Computed values

With rVV10, we obtain for ordered Si$_{0.75}$Ge$_{0.25}$S [Cm] a mixing energy relative to SiS and GeS in the Cmc21 structure of 5.055 meV/atom.